DFT results

| Crystal | Symmetry | System | Theory | Remark | Result |
|---|---|---|---|---|---|
| NbGe2 | P3212 | vanadium at the niobium position, on 1 of 9 sublattice sites | r2SCAN | - | electronic density of states near the Fermi level (within about 0.4 eV) 0.351 states/eV per atom |
| Co2HfSi2 | I4/mmm | Y_Hf center, on 1 of 5 sublattice sites | PBEsol | - | electronic density of states near the Fermi level (within about 0.4 eV) 0.564 states/eV per atom |
| Sr3Bi2 | R-3c | (0001) surface, 10.8 Å thick film | HSE06 | - | VBM depth below vacuum 2.28 eV |
| BiSO3F | P21/m | (010) surface, 14.2 Å thick film | LDA | doubtful: it includes the strain energy of another functional's geometry | surface energy σ 0.41 J/m² |